Formula, System, Method, Volumetric mass density [g/cm³], Cell edge length parallel to the unique axis [Å]
solid Sn(C5H8NS2)(tBu)2Cl (C5H8NS2 has SMILES S=C([S-])N1CCCC1), "molecular solid with P21/c symmetry, 8-formula-unit primitive cell, idealized ordered version of a disordered crystal", rev-vdW-DF2, 1.562, 24.965